DFT results

When MnCoPtSn (space group Pmmn) is calculated with r2SCAN, the shear modulus is 64 GPa and the Young's modulus is 169 GPa.

We ran r2SCAN+rVV10 on KSiF5 (space group Cm) and found that its volume is 17.6 Å³ per atom.

When the (11-22) surface plane of HoGa2 (holmium digallide) (space group P6/mmm) is calculated with r2SCAN, the work function is 4.08 eV.

When TaZr2C2N (space group P-3m1) is calculated with r2SCAN, the density is 9.24 g/cm³, the energy above competing phases is -17 meV/atom, the cohesive energy is 7.83 eV/atom and the states at Fermi level is 0.27 per eV per atom.